Calculations on CaCuIn (P31m, trigonal) with optB88-vdW yield a density of states N(E) averaged over approximately E_F ± 0.4 eV of 0.576 states/eV per atom. Calculations on SrIn2I4 (C2/m, monoclinic) with DFT (r2SCAN) yield a formation energy per atom of -1.3 eV per atom.